First-principles data

formula & system & theory & remark & vacancy migration barrier via a neighboring W atom [eV] \\
\hline
tungsten vacancy defect in the amorphous phase of WN & site average & r²SCAN & not checked against measurements; a learned potential made the glass; sites were chosen for an easy hop of the host's atom & 1.21 \\
tungsten vacancy defect in the amorphous phase of W$_{64}$B$_{20}$N$_{16}$ & site average & RPBE on r²SCAN geometries & not checked against measurements; a learned potential made the glass; sites were chosen for an easy hop of the host's atom & 0.76 \\